Within revPBE, Ge1 O6 Si2 [C222, #21] (remark: doubtful: it includes the strain energy of another functional's geometry) is found to have a formation energy of -2.2 eV per atom.
O8 Ti3 Zr1 [C222, #21] ((010)-plane biaxial strain: +0.8%) was studied in r2SCAN meta-GGA, where its me* equals 0.70 m₀.
A free-standing 2D crystal of Mo1 S4 W1 (biaxially strained in plane by +6%) was studied in Stillinger-Weber (force field), where its lowest zone-center optical phonon frequency (negative if imaginary) equals 133.9 1/cm.
TiMo3CN3 [P3m1] was studied in LAK (remark: doubtful: it includes the strain energy of another functional's geometry), where its formation energy equals -0.5 eV per atom.
Within GFN1-xTB (tight binding), Ge3 Si1 [P-6m2, #187] (uniaxial strain ∥ [1-100]: -1%) (remark: without LO-TO splitting) is found to have a highest phonon wavenumber at q = 0 (without LO–TO splitting) of 371 1/cm.
Ru3 Si2 [P-6m2, #187] was studied in PET-OMat-S (machine-learned potential), where its lowest zone-center optical phonon frequency (negative if imaginary) equals -133.8 1/cm.
Ge2 Hf1 O6 Ti1 [I4mm, #107] (external pressure of 6 GPa) was studied in DFT (PBEsol), where its average volume per atom equals 12 Å³ per atom.
Within SCAN, InGaPSb [Pm] (remark: doubtful: it includes the strain energy of another functional's geometry) is found to have a formation energy of -0.2 eV per atom.
Cu3Au-type VIr3 (at the lattice parameters of VPt3) was studied in SCAN, where its D(E) averaged from about 0.2 eV below to about 0.2 eV above EF equals 0.494 states/eV per atom and its ⟨vF⟩ equals 5.022 10⁵ m/s.
Within DFT (PBEsol), Ge3Si5 [Cm] (+1.5% biaxial strain in the (100) plane) is found to have a total energy per atom referenced to zero strain of 5.287 meV atom⁻¹ and an average in-plane normal stress (+ tensile, − compressive) of 2.490 GPa.
Within SCAN, Fe1 Ni1 O2 [C2/m, #12] (remark: doubtful: it includes the strain energy of another functional's geometry) is found to have a formation energy of -1.3 eV per atom.
Al1 Ga5 In2 N8 [P3m1, #156] was studied in DFT (PBE), where its harmonic mean of the directional hole effective masses equals 0.562 m₀.
Within r2SCAN meta-GGA, Fe2 K5 O6 V1 [I-42d, #122] is found to have a magnetic moment of 0.4 Bohr magnetons per atom.
Within rSCAN, TiCo [P4/nmm] is found to have a magnetic moment of 0.7 Bohr magnetons per atom.
Within DFT (PBEsol), a free-standing 2D crystal of Mn4 Se3 Te1 (uniaxial strain εxx = +0.75%, x ∥ shortest lattice vector) is found to have a length of lattice vector a of 3.658 Å, a unit cell dimension b of 6.952 Å, an average distance from each atom to its closest neighbor of 2.362 Å, a thickness t measured between outermost atomic centres of 3.322 Å, a minimum first-shell distance around Se of 2.333 Å and a maximum first-shell bond length around selenium of 2.368 Å.
W3MoSe4Te4 [Cm] (+1.6% biaxial strain in the (100) plane) was studied in PBE+D3(BJ), where its computed band gap equals 0.5 eV.
O3 W1 [P4/nmm, #129] was studied in PBE+SOC (remark: doubtful), where its harmonic mean of the directional hole effective masses equals 1.690 m₀.
Within PET-MAD-S 1.6 (machine-learned potential), Nb1 O10 Ta3 [Pm, #6] is found to have an average volume per atom of 18 Å³ per atom.
Within PBE0@PBE, Ge1 Mg2 O6 Si1 [R3, #146] ((0001)-plane biaxial strain: +0.5%) is found to have a computed band gap of 7.5 eV.
Within DFT (PBE), TiSi7C8 [P3m1] (-1.5% biaxial strain in the (0001) plane) is found to have a computed band gap of 0.7 eV.
Within DFT (PBE), Co6 Zr7 [R-3m, #166] is found to have a D(E) averaged from about 0.4 eV below to about 0.4 eV above EF of 1.038 states/eV per atom.
Within DFT (PBE), Bi1 Ga2 In1 O6 [R3, #146] is found to have a computed minimum direct band gap of 2.488 eV.
Bi2 Cu1 Ni5 [Amm2, #38] was studied in DFT (PBEsol) (remark: doubtful: it includes the strain energy of another functional's geometry), where its formation energy equals 0.1 eV per atom.
FeB-type HfSi was studied in optB88-vdW, where its electronic density of states at the Fermi level N(EF) equals 0.197 states/eV per atom.